compound, system, functional, remark, "shift in carbon 1s binding energy from its value for C bonded to 3 H and one Si in N,N-dimethyltrimethylsilylamine vapour [eV]"
"dried amorphous SiO2, with strained, exposed Si and 1.4 free OH per nm²", "C atom (in C3H9Si; bonded to 3 H and Si; one of 3 alike) of the adsorbed product of the step O-H* + SiMe3(NMe2) → O-SiMe3* + HNMe2, coverage 0.69 per nm²", HSE06 ΔSCF on r²SCAN+rVV10 geometries, "not checked against measurements; one small patch, and a learned potential made the glass; the surface is metastable, as it has a lower form; the product may have lower forms", -0.08